Task: estimate the DFT-LDA result for Sr$_{2}$CdO$_{3}$ (space group P$\bar{3}$m1) (remark: doubtful: it includes the strain energy of another functional's geometry).
Answer: ΔH$_{f}$ -2.50 eV/atom

Task: estimate the MS0 result for TiVMoPt (space group F$\bar{4}$3m) (remark: doubtful: it includes the strain energy of another functional's geometry).
Answer: ΔH$_{f}$ -0.55 eV/atom

Task: estimate the GGA-PBEsol result for Co$_{5}$Ni$_{3}$B$_{4}$ (space group Amm2).
Answer: ΔH$_{f}$ -0.31 eV/atom

Task: estimate the BEEF-vdW result for a nanosheet of Hf$_{3}$VS$_{4}$Se$_{4}$ (space group Pm) (1L) (remark: doubtful: it includes the strain energy of another functional's geometry).
Answer: ΔH$_{f}$ -1.22 eV/atom

Task: estimate the GGA-PBEsol result for Hf$_{2}$ZrPdNiCuAl$_{3}$ (space group Pm).
Answer: ΔH$_{f}$ -0.61 eV/atom

Task: estimate the GGA-PBEsol result for NbFe$_{2}$In (space group Fm$\bar{3}$m).
Answer: ΔH$_{f}$ -0.04 eV/atom

Task: estimate the rev-vdW-DF2 result for ordered Ta$_{0.8}$Nb$_{0.2}$Ir (space group P4/mmm) (remark: doubtful: it includes the strain energy of another functional's geometry).
Answer: ΔH$_{f}$ -0.59 eV/atom

Task: estimate the r²SCAN result for Ti2HfIr2CoAlGa (space group I212121).
Answer: ΔH$_{f}$ -0.65 eV/atom

Task: estimate the r²SCAN result for Nb$_{3}$WMo$_{2}$ (space group Cm).
Answer: ΔH$_{f}$ -0.10 eV/atom

Q: What does PET-MAD-S 1.6+D3(BJ) (machine-learned potential) give for ordered ZnTe$_{0.25}$Se$_{0.75}$ (space group R$\bar{3}$m)?
A: The ΔH$_{f}$ is -0.66 eV/atom.

Q: What does rev-vdW-DF2 give for ordered Sn$_{0.5}$Ge$_{0.5}$S (space group P2$_{1}$/c)?
A: The ΔH$_{f}$ is -0.49 eV/atom.

Task: estimate the PET-OMat-S (machine-learned potential) result for FeRhNi$_{2}$ (space group P4/mmm).
Answer: ΔH$_{f}$ -0.06 eV/atom

Task: estimate the DFT-LDA result for Li$_{4}$Cd$_{2}$Si$_{2}$SeS$_{5}$Te$_{2}$ (space group P1) (remark: doubtful: it includes the strain energy of another functional's geometry).
Answer: ΔH$_{f}$ -0.88 eV/atom

Q: What does GGA-PBEsol give for LiCaMgSiN3 (space group C2/m)?
A: The ΔH$_{f}$ is -1.15 eV/atom.

Q: What does HSE give for Ca$_{2}$WO$_{5}$ (space group C2)?
A: The ΔH$_{f}$ is -2.74 eV/atom.

Task: estimate the GGA-PBEsol result for NbFeP (space group Pnma).
Answer: ΔH$_{f}$ -1.03 eV/atom